Computed values

formula  symmetry  system  functional  remark  result
BaNi2Al9  P6/mmm, no. 191  Zn incorporated on the Ni sublattice (Zn_Ni), 1 in 4  TM  -  D(E) averaged from about 0.4 eV below to about 0.4 eV above EF 0.414 states/eV per atom
Rh2PtNiAl4  R-3m  neutral Rh vacancy, 32-atom cell  DFT-PBEsol  -  D(E) averaged from about 0.4 eV below to about 0.4 eV above EF 0.433 states/eV per atom
(100) HfVO4 surface  Pmmm, no. 47  7.7 Å film  DFT-HSE06  doubtful  E_vac − E_CBM 3.94 eV
Mg2LaZn3  P6/mmm  Cu substituting for Mg, 1 in 12  DFT-PBEsol  -  ΔE_sub -0.19 eV
BaPtAuBiSb  P21/m  (010) surface, 4.8 Å film  r2SCAN+D3(BJ)+SOC  -  D(E) averaged from about 0.2 eV below to about 0.2 eV above EF 0.460 states/eV per atom
(001) Y3Cu2Zn4 surface  C2/m, no. 12  22.7 Å film  DFT-r2SCAN  -  electron work function 3.14 eV
(100) NbMo surface  P4/nmm, no. 129  4.5 Å film  DFT-PBEsol  -  electron work function 4.44 eV
Ti4NbMo3C4  R3m, no. 160  neutral Mo antisite on the Ti site (Mo_Ti) (site 1 of 2), 24-atom cell, from the pure elements  DFT-PBEsol  -  energy of formation 0.98 eV